AlN (aluminium nitride), 2D sheet, +1.6% biaxial strain in its plane by HSE06 → conduction band minimum below the vacuum level 2.25 eV
WSSe, 2D sheet by LDA → conduction band minimum below the vacuum level 3.91 eV
BiAs3Se3Te3, sheet by rSCAN (remark: doubtful) → conduction band minimum below the vacuum level 4.75 eV
GeS (germanium(II) sulfide), 2D sheet by PBE+D3 → conduction band minimum below the vacuum level 3.34 eV